Computed values

formula; symmetry; method; result
tetragonal Cs5As2At; I4/mcm; r²SCAN+rVV10; "mean Bader charge (Cs) 0.68 e; mean Bader charge (As) -1.30 e; mean Bader charge (At) -0.80 e"
tetragonal Sr2Zn4In3Sn; P-4m2; r²SCAN; "mean Bader charge (Sr) 1.39 e; mean Bader charge (Zn) -0.30 e; mean Bader charge (In) -0.38 e; mean Bader charge (Sn) -0.44 e"
orthorhombic Y3NbO7; C222_1; r²SCAN; "mean Bader charge (Y) 2.25 e; mean Bader charge (Nb) 2.90 e; mean Bader charge (O) -1.38 e"
Ca6MgAu2; Immm; r²SCAN; "mean Bader charge (Ca) 1.17 e; mean Bader charge (Mg) -1.79 e; mean Bader charge (Au) -2.61 e"